InGa2Al2P5 in I-4m2; GFN1-xTB (tight binding); GH: 35.63 GPa; polycrystalline Young's modulus (Hill): 91.66 GPa; elastic modulus C11: 124.7 GPa; elastic modulus C12: 33.75 GPa; elastic modulus C13: 55.91 GPa; elastic modulus C33: 102.3 GPa
KGaS2 (potassium gallium disulfide) in Pna21; MACE-MPA-0 (machine-learned potential); GH: 15.22 GPa; polycrystalline Young's modulus (Hill): 38.89 GPa; frequency of the highest optical mode at Γ in the computed cell: 371.1 1/cm; νH: 0.277; longitudinal sound velocity vl (polycrystalline): 4.255 km s⁻¹; transverse sound velocity vt of the polycrystalline aggregate: 2.362 km s⁻¹
Rh4Ag5 in I4/mmm; PET-OMAD-S (machine-learned potential); GH: 47.31 GPa; polycrystalline Young's modulus (Hill): 129.1 GPa; elastic modulus C11: 259.3 GPa; elastic modulus C12: 93.25 GPa; elastic modulus C13: 132.9 GPa; elastic modulus C33: 192.8 GPa
Zr4AgZn in P4/mmm; MACE-MPA-0 (machine-learned potential); GH: 33.50 GPa; polycrystalline Young's modulus (Hill): 90.47 GPa; elastic modulus C11: 145.0 GPa; elastic modulus C12: 63.60 GPa; elastic modulus C13: 94.81 GPa; elastic modulus C33: 109.6 GPa
RbLiSnBrCl5 in P1; SevenNet-l3i5+D3(BJ) (machine-learned potential); GH: 5.71 GPa; polycrystalline Young's modulus (Hill): 15.12 GPa; frequency of the highest optical mode at Γ in the computed cell: 310.3 1/cm; ΔE_mix vs. P312 RbLiSnCl6 and P312 RbLiSnBr6: -1.521 meV atom⁻¹; νH: 0.325; longitudinal sound velocity vl (polycrystalline): 2.752 km s⁻¹
Rb2PdCl3I in Amm2; PET-OMat-S (machine-learned potential); GH: 5.42 GPa; polycrystalline Young's modulus (Hill): 13.66 GPa; νH: 0.261; longitudinal sound velocity vl (polycrystalline): 2.262 km s⁻¹; transverse sound velocity vt of the polycrystalline aggregate: 1.287 km s⁻¹; ΘD (elastic): 127.8 K
Sn2PtS6 in C2/m; MACE-MPA-0+D3(BJ) (machine-learned potential); GH: 27.57 GPa; polycrystalline Young's modulus (Hill): 69.75 GPa; νH: 0.265
Cu3NiO4 in Fmmm; MACE-MPA-0 (machine-learned potential); GH: 31.35 GPa; polycrystalline Young's modulus (Hill): 87.06 GPa; frequency of the highest optical mode at Γ in the computed cell: 482.6 1/cm; ΔE_mix vs. P42/mmc CuO and P42/mmc NiO: -24.40 meV atom⁻¹; νH: 0.388; longitudinal sound velocity vl (polycrystalline): 5.400 km s⁻¹
Co2Ni in I41/amd; PET-OMat-S (machine-learned potential); GH: 95.07 GPa; polycrystalline Young's modulus (Hill): 242.3 GPa; elastic modulus C11: 251.0 GPa; elastic modulus C12: 133.4 GPa; elastic modulus C13: 147.6 GPa; elastic modulus C33: 251.4 GPa
ZrIrP in P-62m; PET-MAD-S 1.6 (machine-learned potential); GH: 84.24 GPa; polycrystalline Young's modulus (Hill): 220.9 GPa; elastic modulus C11: 325.7 GPa; elastic modulus C12: 141.8 GPa; elastic modulus C13: 135.5 GPa; elastic modulus C33: 281.5 GPa
ScV4Ru5 in P4/mmm; MACE-MPA-0 (machine-learned potential); GH: 39.76 GPa; polycrystalline Young's modulus (Hill): 107.8 GPa; elastic modulus C11: 283.3 GPa; elastic modulus C12: 161.4 GPa; elastic modulus C13: 155.3 GPa; elastic modulus C33: 117.6 GPa
MnPt7Ge2 in I4/mmm; MACE-MPA-0 (machine-learned potential); GH: 53.00 GPa; polycrystalline Young's modulus (Hill): 145.1 GPa; elastic modulus C11: 260.7 GPa; elastic modulus C12: 174.3 GPa; elastic modulus C13: 160.0 GPa; elastic modulus C33: 188.9 GPa
Rh4Pt in I4/m; PET-OMat-S (machine-learned potential); GH: 132.8 GPa; polycrystalline Young's modulus (Hill): 337.6 GPa; elastic modulus C11: 403.3 GPa; elastic modulus C12: 157.2 GPa; elastic modulus C13: 176.2 GPa; elastic modulus C33: 383.3 GPa
wolframite-type MgMoO4 in P2/c; DFT-PBEsol; GH: 38.40 GPa; polycrystalline Young's modulus (Hill): 105.4 GPa; νH: 0.372; longitudinal sound velocity vl (polycrystalline): 6.336 km s⁻¹; transverse sound velocity vt of the polycrystalline aggregate: 2.860 km s⁻¹
RbKBi2O4 in C2; SevenNet-0 (machine-learned potential); GH: 12.86 GPa; polycrystalline Young's modulus (Hill): 32.10 GPa; νH: 0.248; longitudinal sound velocity vl (polycrystalline): 2.575 km s⁻¹; transverse sound velocity vt of the polycrystalline aggregate: 1.490 km s⁻¹; ΘD (elastic): 176.4 K
CrWCN in P3m1; MACE-MPA-0 (machine-learned potential); GH: 109.5 GPa; polycrystalline Young's modulus (Hill): 291.1 GPa; elastic modulus C11: 435.0 GPa; elastic modulus C12: 199.9 GPa; elastic modulus C13: 198.1 GPa; elastic modulus C33: 498.3 GPa
Fe3Co5 in P3m1; MEAM (force field); GH: 73.04 GPa; polycrystalline Young's modulus (Hill): 195.2 GPa; elastic modulus C11: 292.7 GPa; elastic modulus C12: 153.4 GPa; elastic modulus C13: 135.3 GPa; elastic modulus C33: 355.5 GPa
Ti2Pt in I4/mmm; PET-MAD-S 1.6 (machine-learned potential); GH: 62.21 GPa; polycrystalline Young's modulus (Hill): 163.2 GPa; elastic modulus C11: 201.2 GPa; elastic modulus C12: 144.4 GPa; elastic modulus C13: 102.0 GPa; elastic modulus C33: 203.6 GPa
WNiAl in Cmmm; PET-OMat-S (machine-learned potential) (remark: doubtful: it relaxed to a cell whose proportions differ from the given one's by over 8%); GH: 65.42 GPa; polycrystalline Young's modulus (Hill): 176.7 GPa; νH: 0.350; longitudinal sound velocity vl (polycrystalline): 5.119 km s⁻¹; transverse sound velocity vt of the polycrystalline aggregate: 2.458 km s⁻¹; ΘD (elastic): 343.2 K
FeRu3Zn12 in Amm2; PET-OMat-S (machine-learned potential); GH: 57.96 GPa; polycrystalline Young's modulus (Hill): 151.4 GPa; frequency of the highest optical mode at Γ in the computed cell: 252.1 1/cm; ΔE_mix vs. I4/mmm RuZn3 and I4/mmm FeZn3: -2.302 meV atom⁻¹; νH: 0.306; longitudinal sound velocity vl (polycrystalline): 4.924 km s⁻¹
Sc4Ni5Zn in P4/mmm; PET-OMat-S (machine-learned potential); GH: 44.29 GPa; polycrystalline Young's modulus (Hill): 117.2 GPa; elastic modulus C11: 148.3 GPa; elastic modulus C12: 95.25 GPa; elastic modulus C13: 85.20 GPa; elastic modulus C33: 164.5 GPa
HfPd2Cu in P4/mmm; PET-OMat-S (machine-learned potential); GH: 48.91 GPa; polycrystalline Young's modulus (Hill): 132.5 GPa; elastic modulus C11: 186.3 GPa; elastic modulus C12: 157.6 GPa; elastic modulus C13: 99.26 GPa; elastic modulus C33: 289.3 GPa
NaMgCuF6 in P312; SevenNet-l3i5 (machine-learned potential); GH: 19.48 GPa; polycrystalline Young's modulus (Hill): 50.22 GPa; elastic modulus C11: 88.57 GPa; elastic modulus C12: 39.58 GPa; elastic modulus C13: 23.27 GPa; elastic modulus C33: 41.42 GPa
NbMo4 in I4/m; PET-OMat-S (machine-learned potential); GH: 96.39 GPa; polycrystalline Young's modulus (Hill): 254.2 GPa; elastic modulus C11: 373.9 GPa; elastic modulus C12: 179.8 GPa; elastic modulus C13: 146.4 GPa; elastic modulus C33: 410.2 GPa
Nb6Zn2MgIn3 in I4mm; PET-OMat-S (machine-learned potential); GH: 46.33 GPa; polycrystalline Young's modulus (Hill): 123.8 GPa; frequency of the highest optical mode at Γ in the computed cell: 269.3 1/cm; ΔE_mix vs. P4/mmm Nb3ZnIn2 and P4/mmm Nb3ZnMg2: -31.09 meV atom⁻¹; νH: 0.336
Li3Ta2NbCo3Al3 in Imm2; DFT-r2SCAN; GH: 109.2 GPa; polycrystalline Young's modulus (Hill): 267.4 GPa; ΔE_mix vs. F-43m LiTaCoAl and F-43m LiNbCoAl: -0.278 meV atom⁻¹; νH: 0.224; longitudinal sound velocity vl (polycrystalline): 6.244 km s⁻¹; transverse sound velocity vt of the polycrystalline aggregate: 3.723 km s⁻¹
Co3PtNi2 in C2/m; PET-OMat-S (machine-learned potential); GH: 94.46 GPa; polycrystalline Young's modulus (Hill): 241.3 GPa; νH: 0.277; longitudinal sound velocity vl (polycrystalline): 5.161 km s⁻¹; transverse sound velocity vt of the polycrystalline aggregate: 2.865 km s⁻¹; ΘD (elastic): 417.7 K
Nb2MoNi in P4/mmm; MACE-MPA-0 (machine-learned potential); GH: 51.47 GPa; polycrystalline Young's modulus (Hill): 141.4 GPa; elastic modulus C11: 283.7 GPa; elastic modulus C12: 150.2 GPa; elastic modulus C13: 140.1 GPa; elastic modulus C33: 260.5 GPa
BeZn2S3 in Imm2; PET-OMAD-S+D3(BJ) (machine-learned potential); GH: 41.83 GPa; polycrystalline Young's modulus (Hill): 108.0 GPa; νH: 0.291; longitudinal sound velocity vl (polycrystalline): 6.060 km s⁻¹; transverse sound velocity vt of the polycrystalline aggregate: 3.289 km s⁻¹; ΘD (elastic): 425.9 K
MgZn5STe5 in Pm; SevenNet-l3i5+D3(BJ) (machine-learned potential); GH: 17.47 GPa; polycrystalline Young's modulus (Hill): 47.03 GPa; frequency of the highest optical mode at Γ in the computed cell: 319.1 1/cm; νH: 0.346; longitudinal sound velocity vl (polycrystalline): 3.792 km s⁻¹; transverse sound velocity vt of the polycrystalline aggregate: 1.840 km s⁻¹
Sc2HfSiO7 in Cm; MACE-MPA-0 (machine-learned potential); GH: 43.30 GPa; polycrystalline Young's modulus (Hill): 116.1 GPa; νH: 0.341
Sr5Mg4Zn in P4/mmm; MACE-MPA-0 (machine-learned potential); GH: 14.73 GPa; polycrystalline Young's modulus (Hill): 36.00 GPa; elastic modulus C11: 34.08 GPa; elastic modulus C12: 12.89 GPa; elastic modulus C13: 16.73 GPa; elastic modulus C33: 33.36 GPa